Task: estimate the r2SCAN+rVV10 with HSE06 band edges result for P63/mmc Re(0001) on Cmc21 Si2N2O(100) (remark: this method failed a lab check: a barrier's change between two metals on one substrate).
Answer: barrier height Φ<sub>Bn</sub> 3.80 eV and barrier height Φ<sub>Bp</sub> 2.85 eV

Q: What does r2SCAN+rVV10 give for Ag(111) bonded to Ti<sub>2</sub>N(101)?
A: The work of separation is 2.19 J/m2, the work of adhesion (lesser of the work of separation and twice the metal surface energy) is 2.19 J/m2, the equilibrium contact angle is 39.5 deg and the interface distance d<sub>int</sub> is 2.26 Å.

Task: estimate the r2SCAN meta-GGA result for La<sub>8</sub>Ge<sub>5</sub>Te (I-4).
Answer: cell volume per atom 30.0 Å³ per atom

Task: estimate the r2SCAN+rVV10 result for the tetragonal Pd<sub>4</sub>Se(110)/W(110) [Im-3m] interface.
Answer: work of separation 5.25 J/m2, shortest interatomic distance across the interface 2.63 Å and work function difference (Pd<sub>4</sub>Se minus W) -0.206 eV

Task: estimate the r2SCAN+rVV10 with HSE06 band edges result for a hexagonal NiSb(10-11)/monoclinic Cu<sub>2</sub>SiSe<sub>3</sub>(010) stack (remark: this method failed a lab check: a barrier's change between two metals on one substrate).
Answer: barrier height Φ<sub>Bn</sub> 0.758 eV and barrier height Φ<sub>Bp</sub> 0.655 eV

Task: estimate the G0W0@r2SCAN result for zircon-type ScPO<sub>4</sub>.
Answer: smallest direct bandgap in single-shot GW (G₀W₀) with spin–orbit effects 8.28 eV and calculated direct QP gap minus fundamental QP gap (G_0W_0, SOC included) 0.27 eV

Task: estimate the r2SCAN+rVV10 result for the orthorhombic NiSi(111)/hexagonal Al<sub>5</sub>C<sub>3</sub>N(0001) interface (remark: this method failed a lab check: work of separation).
Answer: work of separation 2.01 J/m2

Q: What does r2SCAN+rVV10 with HSE06 band edges give for the orthorhombic GeS(100)/monoclinic La<sub>2</sub>Si<sub>2</sub>O<sub>7</sub>(001) interface?
A: The valence band lineup (GeS measured from La<sub>2</sub>Si<sub>2</sub>O<sub>7</sub>) is 2.75 eV and the conduction band lineup (GeS measured from La<sub>2</sub>Si<sub>2</sub>O<sub>7</sub>) is -2.51 eV.

Task: estimate the a dielectric-dependent hybrid + SOC result for the K<sub>x</sub>Na<sub>1−x</sub>TaO<sub>3</sub> (x = 0.5)–LaGaO<sub>3</sub> heterointerface, (001) orientation, at the in-plane lattice constant of SrTiO<sub>3</sub>.
Answer: valence band lineup (K<sub>0.5</sub>Na<sub>0.5</sub>TaO<sub>3</sub> measured from LaGaO<sub>3</sub>) -0.111 eV, calculated E<sub>g</sub>(K<sub>0.5</sub>Na<sub>0.5</sub>TaO<sub>3</sub>) 4.01 eV and calculated E<sub>g</sub>(LaGaO<sub>3</sub>) 5.78 eV

Task: estimate the r2SCAN+rVV10 result for the cubic LaSe(100)/cubic MgO(100) interface.
Answer: shortest interatomic distance across the interface 2.96 Å and interfacial dipole 0.827 eV

Q: What does r2SCAN+rVV10 give for Im-3m Na(111) on Cmmm BiTi8O7(010)?
A: The work of separation is 0.806 J/m2, the shortest interatomic distance across the interface is 2.29 Å and the work function difference (Na minus BiTi<sub>8</sub>O<sub>7</sub>) is -1.44 eV.

Task: estimate the r2SCAN+rVV10 result for the cubic Nb(110)/tetragonal Cu<sub>2</sub>HgSiTe<sub>4</sub>(001) interface (remark: this method failed a lab check: work of separation).
Answer: work of separation 2.47 J/m2

Task: estimate the r2SCAN+rVV10 result for the hexagonal TaSi<sub>2</sub>(10-10)/orthorhombic Ag<sub>2</sub>SiO<sub>3</sub>(010) interface.
Answer: shortest interatomic distance across the interface 1.70 Å and interfacial dipole -1.66 eV

Q: What does r2SCAN+rVV10 with HSE06 band edges give for monolayer arsenene in contact with TaS<sub>2</sub> (remark: this method failed a lab check: a barrier's change between two contacts, against spectra)?
A: The barrier height Φ<sub>Bn</sub> is 1.94 eV and the barrier height Φ<sub>Bp</sub> is 0.169 eV.

Task: estimate the r2SCAN+rVV10 result for the cubic Ta<sub>3</sub>Al<sub>2</sub>C(100)/orthorhombic Rb<sub>2</sub>PtS<sub>2</sub>(001) interface.
Answer: shortest interatomic distance across the interface 2.39 Å and interfacial dipole 3.64 eV

Task: estimate the r2SCAN meta-GGA result for the Ir<sub>3</sub>Ti/a-ZrO<sub>2</sub> interface (remark: a learned potential made the glass).
Answer: work function of the separated electrode 4.35 eV and unrelaxed work of adhesion 2.54 J/m2

Task: estimate the r2SCAN+rVV10 result for TiAl₃(112) on LaCrO₃(001).
Answer: shortest interatomic distance across the interface 1.81 Å and interfacial dipole 0.570 eV

Q: What does r2SCAN+rVV10 with HSE06 band edges give for a cubic Rh(100)/monoclinic Ga<sub>2</sub>O<sub>3</sub>(100) stack (remark: this method failed a lab check: a barrier's change between two metals on one substrate)?
A: The barrier height Φ<sub>Bn</sub> is 0.641 eV and the barrier height Φ<sub>Bp</sub> is 3.53 eV.

Q: What does r2SCAN meta-GGA give for ZrTi2Sb (P42/mmc)?
A: The largest local moment is 0.78 Bohr magnetons, the μ<sub>0M</sub> is 0.00 T, the magnitude of the spin polarization at the Fermi level is 0.00 % and the energy of the lowest non-ferromagnetic order relative to the ferromagnetic state is -10 meV per magnetic atom.

Task: estimate the r2SCAN+rVV10 result for I41/amd Mg2NF(101) on Pnma BaCO3(001).
Answer: work of separation 0.868 J/m2, shortest interatomic distance across the interface 2.01 Å and interfacial dipole 1.38 eV

Q: What does r2SCAN+rVV10 give for Fm-3m Ag(100) on Fm-3m RbCl(100) (remark: this method failed a lab check: work of separation)?
A: The work of separation is 0.343 J/m2.

Task: estimate the r2SCAN+rVV10 result for P4/mbm V3B2(100) on R-3 La4Ti3O12(01-12) (remark: this method failed a lab check: work of separation).
Answer: work of separation 2.33 J/m2

Q: What does r2SCAN+rVV10 give for the rhombohedral CuGaO<sub>2</sub>(01-12)/tetragonal BaHCl(001) interface?
A: The work of separation is 0.489 J/m2, the shortest interatomic distance across the interface is 2.48 Å and the interfacial dipole is 0.212 eV.

Q: What does r2SCAN meta-GGA give for intermetallic Hf<sub>2</sub>NiGa<sub>3</sub> (R-3m) (remark: the crystal is unstable)?
A: The energy released on reaction with solid magnesium is 1.34 eV per Mg atom.

Q: What does r2SCAN+rVV10 give for the orthorhombic GeF<sub>2</sub>(101)/rhombohedral NiTiO<sub>3</sub>(0001) interface?
A: The work of separation is 0.853 J/m2, the shortest interatomic distance across the interface is 1.99 Å and the interfacial dipole is 1.42 eV.

Task: estimate the r2SCAN+D4 result for ordered Bi<sub>2</sub>Se<sub>1.5</sub>S<sub>1.5</sub>(10-17) surface (R3m).
Answer: E<sub>surf</sub> 0.47 J/m2

Q: What does r2SCAN+rVV10 with HSE06 band edges give for monolayer BiOBr in contact with Pb(111) (remark: this method failed a lab check: a barrier's change between two contacts, against spectra)?
A: The barrier height Φ<sub>Bn</sub> is -0.422 eV and the barrier height Φ<sub>Bp</sub> is 3.53 eV.

Q: What does r2SCAN+rVV10 give for the orthorhombic Na<sub>3</sub>AgO<sub>2</sub>(112)/hexagonal ZnO(10-10) interface?
A: The work of separation is 1.13 J/m2, the shortest interatomic distance across the interface is 1.89 Å and the interfacial dipole is -1.96 eV.

Q: What does r2SCAN+rVV10 with HSE06 band edges give for the cubic BaSe(100)/orthorhombic AlGaN<sub>2</sub>(100) [wurtzite (11-20)] interface, lattice match 2?
A: The valence band lineup (BaSe measured from AlGaN<sub>2</sub>) is 0.758 eV and the conduction band lineup (BaSe measured from AlGaN<sub>2</sub>) is -0.964 eV.

Q: What does HSE06 + SOC give for ZnO/Mg0.3125Cd0.0625Zn0.625O on ZnO(0001) (remark: this method failed a lab check: barrier for holes)?
A: The valence band lineup (ZnO measured from Mg<sub>0.3125</sub>Cd<sub>0.0625</sub>Zn<sub>0.625</sub>O) is 0.138 eV.

Q: What does r2SCAN+rVV10 give for the cubic VRh<sub>3</sub>(110)/trigonal Ni<sub>2</sub>In<sub>3</sub>(0001) interface?
A: The work of separation is 3.74 J/m2, the shortest interatomic distance across the interface is 2.61 Å and the work function difference (VRh<sub>3</sub> minus Ni<sub>2</sub>In<sub>3</sub>) is -0.0296 eV.

Task: estimate the r2SCAN+rVV10 result for the hexagonal CoSn(10-10)/orthorhombic ZnGeN<sub>2</sub>(120) interface.
Answer: shortest interatomic distance across the interface 1.91 Å and interfacial dipole -0.576 eV